the aqueous equilibrium [Cr(H3SiO4)(H2O)5]²⁺ ⇌ [Cr(H3SiO4)(OH)(H2O)4]⁺ + H⁺, ligand, in any protonation state: silicate by r2SCAN-D4/SMD//B3LYP-D4 with no outer waters and a literature proton hydration energy (remark: the same calculation in ωB97M-V/SMD missed its lab check; the method's mean absolute error on like measurements is 4.0 log units) → acid dissociation constant (pKa) at 25 °C -1.1
otherwise adsorbate-free GaAs(110) surface, reaction In(CH3)2* → InCH3* + CH3* (decomposition of an adsorbed fragment; the group's CH3 moves to a surface Ga atom that is three or more bonds from its site, and its In atom bonds to a surface As atom that is two bonds from its site) at two bonded surface atoms (Ga-CH3 and As-In(CH3)2), 1.35 nm² supercell by r2SCAN+rVV10 (remark: this method missed its lab check on barriers; the saddle covers only part of the step; the surface rearranged as it relaxed) → E$_a$ (relative to the path's starting point) 0.21 eV
wurtzite GaN [P63mc], Ru on Ga's site, charge -1, spin 2, about Cs symmetry, nucleus: Ga with 4 N at 1.91 to 1.96 Å, 3.22 Å from the atom with the most spin, mean of 4 alike by DD-PBE0 on HSE06 geometries (remark: the ground state is unsure; the isotropic part lacks core polarization) → isotropic hyperfine parameter a(⁶⁹Ga) 13.8 MHz, b(⁶⁹Ga) (axial hf term, A∥ = a + 2b) 0.91 MHz
cubic yttrium oxide [Ia$\bar{3}$], Ni$_\text{Y}$, Y site with O coordination number 6 and average bond distance 2.28 Å, supercell moment 2 μB for charge -1, 1 μB for charge -2, metastable atomic arrangement for charge -2 by HSE (remark: one vibration describes it poorly; such values missed their lab check) → dimensionless Huang–Rhys coupling constant S for the defect relaxing in charge state -1 from its charge -2 geometry 80, effective vibrational energy ħΩ of the charge -1 state along the -1/-2 configuration coordinate 21 meV, effective vibrational energy ħΩ of the charge -2 state along the -1/-2 configuration coordinate 19 meV
the reaction SiHN(C(CH3)(NCH3))(CH3)* → Me-amd* + SiH* on Ni/Si-terminated NiSi(010) (axes b < a < c), Me-amd: N,N'-dimethylacetamidinate by harmonic transition-state theory on RPBE//rev-vdW-DF2 → decadic logarithm of the forward rate coefficient in s⁻¹ at 200 °C 10.2, decadic logarithm of the forward rate coefficient in s⁻¹ at 300 °C 10.7, decadic logarithm of the forward rate coefficient in s⁻¹ at 400 °C 11.1, 300 °C reverse rate constant per site at unit coverages, log10(k/s⁻¹) 1.3
a free-standing (110) film of 6 cation layers cut from rutile (P42/mnm) GeO2, 2×1 cell, bare, doped with 1 Hf for Ge per 36 Å² cell, dopants in the outermost cation layer by one-shot HSE06 on r2SCAN+rVV10 orbitals and geometries (remark: the same calculation in r2SCAN+rVV10 missed its lab check) → segregation energy from the film's middle (negative if favorable) -0.232 eV per Hf
the reaction Mo(CH2CHCH2)Cp(CO)2* → Mo(cyclo[CCHCHCHCH])(CH2CHCH2)(CO)2* + H* on Mo(321) precovered with 10.8 H per nm², 1.67 nm² cell by harmonic transition-state theory on RPBE//rev-vdW-DF2 (remark: the barrier may be too high, as the path starts above the reactants' lowest state; the barrier may be too low, as DFT didn't follow the whole path; may be too fast, as any rise to the separated fragments isn't counted) → log10 of the reactive sticking coefficient at 300 °C, neglecting site blocking by the layer -14.9
the reaction CCHC* → CHC* + C* on Ir(211) precovered with 5.5 O per nm², 1.09 nm² cell by harmonic transition-state theory on RPBE//rev-vdW-DF2 → decadic logarithm of the forward rate coefficient in s⁻¹ at 200 °C -3.6, decadic logarithm of the forward rate coefficient in s⁻¹ at 300 °C -0.7, decadic logarithm of the forward rate coefficient in s⁻¹ at 400 °C 1.3, 300 °C reverse rate constant per site at unit coverages, log10(k/s⁻¹) -5.7